Computed values

* NiSn (space group Pm-3m): GGA-PBEsol density of states within about 0.2 eV of the Fermi energy 0.556 states/eV per atom, Fermi velocity averaged over the Fermi surface 5.966 10⁵ m/s
* BaMn2Al2 (space group I4/mmm): PBEsol+SOC density of states within about 0.2 eV of the Fermi energy 1.322 states/eV per atom, maximum local spin moment 3.291 Bohr magnetons, maximum absolute m_orb over all atomic sites 0.007 Bohr magnetons
* MgZnPbMnO6 (space group R3): GGA-PBEsol net spin moment 0.3 μB per atom
* ordered Mg0.5Hg0.25Cd0.25Se (space group P3m1): HSE bulk elastic modulus 50 GPa
* AlMo5 (space group Cmmm): GGA-PBEsol lowest zone-centre optic mode frequency (negative when imaginary) 151.8 cm⁻¹
* ordered MoReS0.5Se3.5 (space group Cm): r²SCAN+D3(BJ) atomic volume 20 A^3/atom
* CaZnSiGeN4 (space group I-4), +2% biaxial strain in the (001) plane: r²SCAN calculated smallest direct gap 2.833 eV
* O1-NiO2 (space group P-3m1), +1.5% strain applied along the [0001] axis: DD-r²SCANH calculated smallest direct gap 2.611 eV
* Co8RuIr (space group P3m1): GGA-PBEsol density of states within about 0.2 eV of the Fermi energy 1.049 states/eV per atom, spin polarization near the Fermi level -20.43 %, maximum local spin moment 1.623 Bohr magnetons
* MgHgZn8Se6Te4 (space group C2): PET-OMat-S (machine-learned potential) atomic volume 27 A^3/atom
* CdZn5S4Te2 (space group R3): r²SCAN bulk elastic modulus 64 GPa
* C16H11IO (space group P1): r²SCAN+D3(BJ) mass per unit volume 1.821 g/cm^3, mean nearest-neighbor separation 1.181 Å, a-axis lattice constant 3.999 Å, b 6.451 Å, length of lattice vector c 12.69 Å, mean first-shell distance at the I site 2.094 Å
* LiGa3As2Se2 (space group P-4m2): r²SCAN atomic volume 23 A^3/atom
* ordered BiSb2O4Br0.5Cl0.5 (space group I4/mmm): AM05 formation enthalpy -1.3 eV per atom
* hexagonal CdTe, +1.2% shear deformation between [11-20] and [1-100]: Stillinger-Weber (force field) ΔE vs. the undeformed cell 0.240 meV per atom, shear stress 0.184 GPa
* Ag5Pd5Sn2 (space group Pmm2), Pmm2 chemical order, 58% hetero-pairs: WC (remark: doubtful: it includes the strain energy of another functional's geometry) E_rel (reference: Pmmm ordering, 67% unlike pairs) -1.666 meV per atom